{"compound": "cubic Mg₂Ge", "method": "PBE", "a [Å]": 6.420, "observed": "a = 6.38 Å (antifluorite, 298 K)"}
{"compound": "ZnSnN2", "space_group": "R3m", "system": "O substituting for N (next to 3 Sn and 1 Zn), 1 in 14", "method": "r2SCAN", "a [Å]": 3.410, "length of lattice vector c [Å]": 16.42, "doped-site bond distance d_avg, averaged over the 4 nearest neighbours [Å]": 2.188, "lattice volume change on a per-atom basis [%]": 1.093}